Task: estimate the HSEsol result for Ba2Sb2Te5 (space group P212121) (non-spin-polarized).
Answer: volume 35.4 Å³/atom

Task: estimate the r2SCAN+U result for CrF9Mo2 (space group Cmcm).
Answer: gain of a spin spiral over the lowest collinear order 0.0 meV per magnetic atom, twist of the spin spiral 0 ° per nm and angle from collinear of the spiral's nearest spins that turn 0.00 °